1. Ir<sub>14</sub>PtAl<sub>3</sub> in No. 6, well-separated dopants: r2SCAN minimum distance between the two platinum atoms 4.658 angstrom